DFT results

When SbNi2GaO6 in R3, #146 is calculated with PBE+U, the unit-cell edge length a is 5.168 Å and the length of lattice vector c is 13.83 Å.
We ran PBE+D3(BJ) on Ta2Pt2SSe7 in Pm, #6 (ε_biax = +0.75% in the (001) plane) and found that its unit-cell edge length a is 6.084 Å, its b lattice parameter is 3.576 Å, its length of lattice vector c is 11.45 Å, its density is 8.913 g/cm³, its average nearest-neighbour interatomic distance is 2.504 Å and its d_min(Pt–first shell) is 2.397 Å.